Computed values

amorphous In-Ga-Zn oxide (In:Ga:Zn = 3:2:1), O atom (bonded to 2 In and 2 Ga; 2.94 Å from the defect) at an O vacancy (charge 0; the missing O was bonded to 1 In, 1 Ga and 1 Zn; nearest metals Zn at 2.1 Å, In at 2.3 Å, Ga at 2.5 Å, Ga at 2.6 Å and Zn at 3.2 Å) / r2SCAN (remark: not checked against measurements; a learned potential made the glass; with the core hole its sign may differ) / initial-state O 1s binding-energy shift (relative to its element's mean in the defect-free film) 0.31 eV / initial-state O 1s binding-energy shift (relative to the same atom without the defect) -0.05 eV
amorphous Ga-Zn oxide (Ga:Zn = 5:1), O atom (bonded to 3 Ga; 3.88 Å from the defect) at an O vacancy (charge +2; the missing O was bonded to 3 Ga; nearest metals Ga at 2.3 Å, Ga at 2.3 Å, Ga at 2.9 Å, Ga at 3.0 Å and Zn at 3.3 Å) / r2SCAN (remark: not checked against measurements; a learned potential made the glass; includes a lasting rearrangement of the glass; without the cell's charged background, about 0.2 eV higher per unit of positive charge; with the core hole its sign may differ) / initial-state O 1s binding-energy shift (relative to its element's mean in the defect-free film) 0.25 eV / initial-state O 1s binding-energy shift (relative to the same atom without the defect) 0.08 eV
amorphous mixed oxide of indium, gallium and zinc in the atomic proportions 3:1:1, O atom (bonded to 3 In; 3.69 Å from the defect) at an O vacancy holding one H (charge -1; as H on metal; the missing O was bonded to 2 In and 2 Zn; nearest metals Zn at 1.7 Å, In at 1.9 Å, Zn at 2.2 Å, In at 2.4 Å and Zn at 3.3 Å) / r2SCAN (remark: not checked against measurements; a learned potential made the glass; it may ionize in a larger cell; metals trap two of the electrons, and in HSE06 such forms are almost never as stable as charge +1; without the cell's charged background, about 0.2 eV higher per unit of positive charge; with the core hole its sign may differ) / initial-state O 1s binding-energy shift (relative to its element's mean in the defect-free film) -0.22 eV / initial-state O 1s binding-energy shift (relative to the same atom without the defect) -0.15 eV
glassy InGaZnO4, O atom (bonded to 1 In, 1 Ga and 2 Zn; 2.96 Å from the defect) at an O vacancy (charge +2; the missing O was bonded to 1 In, 1 Ga and 2 Zn; nearest metals Zn at 1.9 Å, Ga at 2.0 Å, Zn at 2.4 Å, In at 2.5 Å and Ga at 3.2 Å) / r2SCAN (remark: not checked against measurements; a learned potential made the glass; without the cell's charged background, about 0.2 eV higher per unit of positive charge; with the core hole its sign may differ) / initial-state O 1s binding-energy shift (relative to its element's mean in the defect-free film) 0.26 eV / initial-state O 1s binding-energy shift (relative to the same atom without the defect) 0.22 eV
amorphous mixed oxide of indium, gallium and zinc in the atomic proportions 1:4:1, O atom (bonded to 1 In and 2 Ga; 2.94 Å from the defect) at interstitial H (charge +1; as a hydroxyl; nearest metals Ga at 2.4 Å, Zn at 2.5 Å, In at 2.6 Å, In at 2.8 Å and Zn at 3.4 Å) / r2SCAN (remark: not checked against measurements; a learned potential made the glass; without the cell's charged background, about 0.2 eV higher per unit of positive charge; with the core hole its sign may differ) / initial-state O 1s binding-energy shift (relative to its element's mean in the defect-free film) -0.24 eV / initial-state O 1s binding-energy shift (relative to the same atom without the defect) 0.19 eV
amorphous Ga-Zn oxide (Ga:Zn = 1:5), O atom (bonded to 4 Zn; 2.75 Å from the defect) at interstitial H (charge -1; as H on metal; nearest metals Zn at 1.6 Å, Zn at 1.7 Å, Ga at 3.3 Å, Zn at 3.4 Å and Zn at 3.5 Å) / r2SCAN (remark: not checked against measurements; a learned potential made the glass; usually not the lowest form at this charge; includes a lasting rearrangement of the glass; without the cell's charged background, about 0.2 eV higher per unit of positive charge; with the core hole its sign may differ) / initial-state O 1s binding-energy shift (relative to its element's mean in the defect-free film) 0.17 eV / initial-state O 1s binding-energy shift (relative to the same atom without the defect) 0.14 eV
a-InGaO (In:Ga = 2:1), O atom (bonded to 3 In and 1 Ga; 2.72 Å from the defect) at interstitial H (charge -1; as H on metal; nearest metals Ga at 1.6 Å, In at 2.1 Å, Ga at 3.0 Å, Ga at 3.1 Å and Ga at 3.4 Å) / r2SCAN (remark: not checked against measurements; a learned potential made the glass; usually not the lowest form at this charge; without the cell's charged background, about 0.2 eV higher per unit of positive charge; with the core hole its sign may differ) / initial-state O 1s binding-energy shift (relative to its element's mean in the defect-free film) -0.38 eV / initial-state O 1s binding-energy shift (relative to the same atom without the defect) -0.07 eV
a-InGaO (In:Ga = 1:5), O atom (bonded to 3 Ga; to 1 In and 2 Ga without the defect; 3.96 Å from the defect) at an O vacancy (charge +2; the missing O was bonded to 3 Ga; nearest metals Ga at 2.1 Å, Ga at 2.4 Å, Ga at 3.0 Å, Ga at 3.1 Å and Ga at 3.6 Å) / r2SCAN (remark: not checked against measurements; a learned potential made the glass; includes a lasting rearrangement of the glass; without the cell's charged background, about 0.2 eV higher per unit of positive charge; with the core hole its sign may differ) / initial-state O 1s binding-energy shift (relative to its element's mean in the defect-free film) 0.16 eV / initial-state O 1s binding-energy shift (relative to the same atom without the defect) 0.34 eV
amorphous mixed oxide of indium, gallium and zinc in the atomic proportions 5:1:3, O atom (bonded to 4 In and 1 Zn; 3.08 Å from the defect) at an O vacancy holding one H (charge +1; as H on metal; the missing O was bonded to 2 In and 2 Zn; nearest metals In at 1.9 Å, Zn at 2.0 Å, Zn at 2.4 Å, In at 2.6 Å and Ga at 3.5 Å) / r2SCAN (remark: not checked against measurements; a learned potential made the glass; without the cell's charged background, about 0.2 eV higher per unit of positive charge; with the core hole its sign may differ) / initial-state O 1s binding-energy shift (relative to its element's mean in the defect-free film) 0.37 eV / initial-state O 1s binding-energy shift (relative to the same atom without the defect) 0.01 eV
glassy Ga2O3, O atom (bonded to 3 Ga; 3.33 Å from the defect) at interstitial H (charge +1; as a hydroxyl; nearest metals Ga at 2.4 Å, Ga at 2.7 Å, Ga at 3.1 Å, Ga at 3.3 Å and Ga at 3.3 Å) / r2SCAN (remark: not checked against measurements; a learned potential made the glass; without the cell's charged background, about 0.2 eV higher per unit of positive charge; with the core hole its sign may differ) / initial-state O 1s binding-energy shift (relative to its element's mean in the defect-free film) 0.74 eV / initial-state O 1s binding-energy shift (relative to the same atom without the defect) 0.27 eV
amorphous mixed oxide of indium, gallium and zinc in the atomic proportions 2:1:2, O atom (bonded to 2 In, 1 Ga and 1 Zn; 2.82 Å from the defect) at an O vacancy (charge 0; the missing O was bonded to 1 Ga and 3 Zn; nearest metals Zn at 1.2 Å, Ga at 1.9 Å, Zn at 2.3 Å, Zn at 2.6 Å and Zn at 3.6 Å) / r2SCAN (remark: not checked against measurements; a learned potential made the glass; with the core hole its sign may differ) / initial-state O 1s binding-energy shift (relative to its element's mean in the defect-free film) -0.24 eV / initial-state O 1s binding-energy shift (relative to the same atom without the defect) 0.39 eV
amorphous In-Ga-Zn oxide (In:Ga:Zn = 2:3:1), O atom (bonded to 1 In and 3 Ga; 3.99 Å from the defect) at an O vacancy (charge +2; the missing O was bonded to 2 In and 2 Ga; nearest metals Ga at 2.2 Å, In at 2.4 Å, In at 2.5 Å, Ga at 3.0 Å and Ga at 3.3 Å) / r2SCAN (remark: not checked against measurements; a learned potential made the glass; without the cell's charged background, about 0.2 eV higher per unit of positive charge; with the core hole its sign may differ) / initial-state O 1s binding-energy shift (relative to its element's mean in the defect-free film) 0.75 eV / initial-state O 1s binding-energy shift (relative to the same atom without the defect) 0.24 eV